a Si dangling bond (backed by three Si) with added SH near the interface of SiO2 on Si0.75Ge0.25(001) strained to Si, 0.8 Å into the Si0.75Ge0.25 from interface 2 | r²SCAN (remark: one site in one model; shallow levels aren't counted; a lower structure may be missing; its depth differs with its charge) | charge state with the lowest formation energy at every Fermi level in the Si₀.₇₅Ge₀.₂₅ gap: 0.00 e